DFT results

r2SCAN ΔSCF on r2SCAN+rVV10 geometries gives an N atom (in C4H12N2Sn; bonded to 2 C and Sn) of reacted Sn(NMe2)4 (split into C4H12N2Sn (on Mo) and 2 × C2H6N (on Mo)) on adsorbate-free Mo (110) facet (surface coverage 0.89 nm⁻²) (remark: not checked against measurements; other products may be lower) a N 1s initial-state CLS (vs. N bonded to 2 C and Sn in gas-phase TDMASn, adsorbate-free surface work function added) of 1.28 eV. r2SCAN ΔSCF on r2SCAN+rVV10 geometries predicts that a surface N atom (bonded to 2 Si, and to F of the adsorbate; 2.8 Å below the adsorbate-free surface's top heavy atom) beside reacted F2 (split into F (on N) and F (on Si)) on β-Si3N4(0001) with 6.0 F and 6.0 NH per nm² (surface coverage 0.67 nm⁻²) (remark: its lab check passed, but had no case like this; other products may be lower) has an initial-state contribution to the N 1s core-level shift relative to the substrate peak of 2.24 eV. r2SCAN ΔSCF on r2SCAN+rVV10 geometries gives an N atom (in C8H24N4Ta; bonded to 2 C and Ta) of reacted Ta(NMe2)5 (split into C8H24N4Ta (on W) and C2H6N (on W)) on adsorbate-free W (110) facet (surface coverage 0.88 nm⁻²) (remark: not checked against measurements; other products may be lower) an initial-state part of the N 1s shift (relative to N bonded to 2 C and Ta in gaseous Ta(NMe2)5, the mean over its unlike such atoms, after adding the adsorbate-free surface's work function) of 1.73 eV. r2SCAN ΔSCF gives the V_{Si} defect in sinoite (disilicon dinitride oxide) (charge 0, atom: N with 2 N at 1.30 to 1.33 Å, part of the defect) (remark: such values missed their lab check) an initial-state component of the nitrogen 1s XPS chemical shift, referenced to the defect-free host of 4.76 eV.